| crystal | symmetry | case | theory | surface energy [J/m2] |
|---|---|---|---|---|
| KMo6S8 | R-3 | (11-20) surface, ending in S over MoS | r²SCAN | 0.47 |
| SrIrO4 | Pbcm | (001) surface, ending in half a plane of IrO over O | r²SCAN | 0.81 |
| TiW | P21/m | (010) surface, ending in TiW over TiW | r²SCAN | 2.57 |
| ZnO(213̄0) slab | P6₃mc, #186 | ZnO-terminated, with Zn₂O₂ beneath | r²SCAN | 1.20 |
| Ba₃Si₂B₆O₁₆(121) slab | P1̄, #2 | O-terminated, with O and SiB₂O₅ beneath | r²SCAN | 0.81 |
| CaVO₃(101̄1) slab | R3̄c, #167 | terminated by half a plane of CaO, with O beneath | r²SCAN | 1.23 |
| C₈H₁₆FeN₄Na₂O₄S₂(100) slab | P2₁/c, #14 | terminated by H₀.₅O₀.₅ (out of HON), with 0.5 H (out of 2 H), half a plane of Na, 1.5 H (out of 2 H), H₀.₅O₀.₅N (out of HON) and H beneath | r²SCAN+rVV10 | 0.26 |
| LaMoO₄F(001) slab | C2/m, #12 | O-terminated, with Mo beneath | r²SCAN | 0.34 |
| Fe2Ni | Cmcm | (001) surface, ending in Fe2Ni over Fe2Ni | r²SCAN | 2.46 |
| anti-Ruddlesden–Popper Ca₄As₂O(103) slab | - | terminated by half a plane of Ca, with As beneath | r²SCAN | 0.93 |
| Ca₂Pd₂Ga(001) slab | C2/c, #15 | terminated by half a plane of Ga, with Ca beneath | r²SCAN | 1.07 |
| HIO₃(001) slab | P2₁2₁2₁, #19 | O-terminated, with I beneath | r²SCAN+rVV10 | 0.53 |
| BiScSe₃(102̄) slab | P2₁/m, #11 | Se-terminated, with Se and Sc beneath | r²SCAN+rVV10 | 0.45 |
| ThCr2Si2-type SrPd₂Sb₂(101) slab | - | terminated by half a plane of Sr, with Pd beneath | r²SCAN | 0.72 |
| Nb₈Ru(101) slab | I4/mmm, #139 | terminated by half a plane of Nb₂Ru, with 3 Nb beneath | r²SCAN | 2.72 |
| Rb₃NaTiO₄(100) slab | P2₁/c, #14 | Rb-terminated, with O beneath | r²SCAN | 0.34 |
| BaSn₅(0001) slab | P6/mmm, #191 | terminated by half a plane of Ba, with 2 Sn beneath | r²SCAN | 0.54 |
| Ba₃IrO₅(100) slab | Immm, #71 | Ba₃IrO₅-terminated, with Ba₃IrO₅ beneath | r²SCAN | 0.95 |
| Sr3(BO3)As | P63/mmc | (10-11) surface, ending in half a plane of As over Sr | r²SCAN | 1.07 |
| Ba₂SnS₃F₂(111) slab | Pnma, #62 | terminated by half a plane of S, with half a plane of S, half a plane of Sn, half a plane of S and Sn beneath | r²SCAN | 0.48 |
| BiHP₄O₁₂(010) slab | P1̄, #2 | terminated by H (out of HO), with O, O, P, O (out of HO) and PO beneath | r²SCAN | 0.30 |
| Zn₂Ge₃O₈(100) slab | C2/m, #12 | Zn-terminated, with 4 O beneath | r²SCAN | 0.59 |
| Ba2P7Br | P21/m | (010) surface, ending in half a plane of P over P, Ba2P3Br, P, 2 P and P | r²SCAN+rVV10 | 0.45 |
| Ba₃SiS₅(011) slab | Pnma, #62 | S-terminated, with Ba beneath | r²SCAN+rVV10 | 0.56 |